First-principles data

Task: estimate the r2SCAN result for As3NaO12Ti2 in R-3c.
Answer: V/N 14.1 Å³ per atom

Q: What does r2SCAN give for intermetallic Pd4GaSn2 in P1?
A: The V/N is 17.2 Å³ per atom.

Q: What does r²SCAN+rVV10 give for RbKMnSe2S in C2/m?
A: The V/N is 29.6 Å³ per atom.

Task: estimate the r²SCAN+rVV10 result for CdH2I2 in I4/mcm.
Answer: V/N 27.1 Å³ per atom